Ir2Cu3 (space group R-3m), (10-11) surface, 9.2 Å film / r²SCAN+SOC (remark: doubtful: it includes the strain energy of another functional's geometry) / surface energy 2.31 J/m²